DFT results

| Crystal | Space group | Theory | Net magnetic moment [μB/atom] |
|---|---|---|---|
| V2K3Cl9 | P6_3/mmc | r²SCAN+U+rVV10 | 0.29 |